interstitial Li in amorphous W$_2$C, inserted into the largest voids, then relaxed, average over sites by r2SCAN (remark: a learned potential made the glass) => electrons lost by Li at its resting site (Bader analysis) 0.82 e, QTAIM atomic volume of Li at the equilibrium position 2.6 Å³, Li magmom, relaxed site 0 μ_B, d$_{NN}$ of Li at its relaxed site 2.00 angstrom
interstitial Li in amorphous HfSiO$_4$, charge state +1, ground-state site in each structural model, averaged over models by r2SCAN (remark: a learned potential made the glass) => atoms-in-molecules (AIM) charge on Li 0.93 e, total spin moment M$_{tot}$ 0.0 μ_B
AlNTi$_2$ in P6$_3$/mmc, diffusion of interstitial Li by r2SCAN (remark: a structure wasn't relaxed in its final electronic state) => Bader charge of Li in the lowest-energy configuration 0.76 e, Li magnetic moment in the lowest-energy configuration 0 μ_B, ΔV$_{rel}$ (ground state) 8.3 Å³, d$_{min}$(Li-Al) in the lowest-energy configuration 2.15 angstrom, d$_{min}$(Li-Ti) in the lowest-energy configuration 2.79 angstrom
wurtzite AlN in P63mc, B on Al's site next to Li on Al's site, charge -2, atom: Li with 4 N at 2.01 to 2.12 Å, part of the defect by r2SCAN => ground-state Bader charge of Li 0.83 e
ZnS in F-43m, Li on Zn's site at the intrinsic stacking fault on (111), charge -1 by r2SCAN => Bader charge on Li at the site closest to the fault plane 0.88 e, nearest-neighbour distance of Li at the site closest to the fault plane 2.369 angstrom, net atomic charge of Li from Bader analysis, far from the fault 0.88 e, d$_{NN}$(Li) far from the fault 2.362 angstrom
Li on W's site in amorphous W50Si20N30, mean over sites by r2SCAN (remark: a learned potential made the glass) => atoms-in-molecules (AIM) charge on Li 0.86 e, volume of the Bader basin of Li 2.9 Å³, magnetic moment of Li 0 μ_B, separation of the lithium atom from its closest neighbor 1.95 angstrom
vanadium(III) nitride (VN) in P$\bar{6}$m2, diffusion of interstitial Li by r2SCAN (remark: a structure wasn't relaxed in its final electronic state) => Bader charge on Li at the saddle point 0.80 e, m_Li at the TS 0.06 μ_B, relaxation volume at the saddle point 8.5 Å³, d$_{min}$(Li-V) at the TS 1.85 angstrom, d$_{min}$(Li-N) at the TS 2.02 angstrom